An O atom (bonded to 1 In, 1 Ga and 1 Zn at 1.92 to 2.10 Å) in InGaZnO$_4$ (amorphous, quench rate = 3 K/ps) (pristine, quenched model 3) was studied in r2SCAN meta-GGA (remark: such values missed their lab check; a learned potential made the glass; the sign means little, as η is near 1), where its ¹⁷O quadrupole coupling constant (C_Q) equals 3.42 MHz and its EFG tensor asymmetry equals 0.96.